Simulation summary

1. CsRbK2Ca4As4 (I4mm): SevenNet-l3i5 (machine-learned potential) elastic constant C44 6.21 GPa, Poisson's ratio (Hill average) 0.289, longitudinal speed of sound in a polycrystal 3.157 km/s, transverse speed of sound in a polycrystal 1.718 km/s, elastic Debye temperature 173.8 K
2. Al2CoFeMn2Ni2 (P-4m2): PET-OMat-S (machine-learned potential) elastic constant C44 134.9 GPa, Poisson's ratio (Hill average) 0.293, longitudinal speed of sound in a polycrystal 6.458 km/s, transverse speed of sound in a polycrystal 3.494 km/s, elastic Debye temperature 510.0 K
3. AlCdRh4Sc2 (P4/mmm): MACE-MPA-0 (machine-learned potential) elastic constant C44 87.46 GPa, Poisson's ratio (Hill average) 0.312, longitudinal speed of sound in a polycrystal 5.373 km/s, transverse speed of sound in a polycrystal 2.809 km/s, elastic Debye temperature 372.0 K
4. Sr3BiO6 (R-3): MACE-MPA-0 (machine-learned potential) elastic constant C44 30.10 GPa, Poisson's ratio (Hill average) 0.283, longitudinal speed of sound in a polycrystal 4.584 km/s, transverse speed of sound in a polycrystal 2.519 km/s, elastic Debye temperature 323.4 K